Calculated properties

Si(OH)2(CH3)2(aq) + H3PO4(aq) → Si(OH)(CH3)2(OP(O)(OH)2)(aq) + H2O(aq), non-ionized species at 1 mol·L⁻¹ in pure water, solvent not modeled explicitly; DLPNO-CCSD(T)/CBS//B3LYP-D4 plus ωB97M-V/SMD solvation (remark: checked against only a few measurements); ΔG_rxn at 25 °C: -3.0 kJ/mol
aqueous reaction H3PO4 + Y(OH)2(OSi(OH)3)(H2O) → Y(OH)2(OP(O)(OH)2)(H2O) + Si(OH)4, non-ionized species at 1 mol·L⁻¹ in pure water, solvent not modeled explicitly; r2SCAN-D4/SMD//B3LYP-D4 (remark: checked against only a few measurements); ΔG_rxn at 25 °C: -51.4 kJ/mol
H3PO4 + GeH2(OH)(GeH3) → H2O + P(O)(OH)2(OGeH2GeH3) (in water), non-ionized species at 1 mol·L⁻¹ in pure water, solvent not modeled explicitly; ωB97M-V/C-PCM//B3LYP-D4 (remark: checked against only a few measurements); ΔG_rxn at 25 °C: -4.5 kJ/mol
aqueous reaction CH3C(O)OOH + H14OSi9 (SMILES O[Si]12[SiH2][SiH]3[SiH2][SiH]([SiH2][SiH]1[SiH2]3)[SiH2]2) → CH3COOH + H14O2Si9 (SMILES O[Si]12O[SiH]3[SiH2][SiH]([SiH2][SiH]([SiH2]3)[SiH2]1)[SiH2]2), non-ionized species at 1 mol·L⁻¹ in pure water, solvent not modeled explicitly; r2SCAN-D4/SMD//B3LYP-D4 (remark: checked against only a few measurements); ΔG_rxn at 25 °C: -490.1 kJ/mol